Cs1 F1 O3 W1 (P-6, no. 174); DD-r²SCANH with spin-orbit coupling; excess of the smallest direct bandgap over the fundamental bandgap at the DD-r2SCANH level: 0.56 eV
W12Te2Se11S11 (P31m); HSE06; calculated VBM–CBM gap: 1.00 eV